Calculated properties

According to ωB97M-V//r2SCAN+rVV10, CH4/a-HfO2, clean amorphous surface (molecularly adsorbed at 0.84 per nm²) (remark: not checked against measurements; one small patch, and a learned potential made the glass) has an E_slab+ads − E_slab − E_ads,free of -0.47 eV.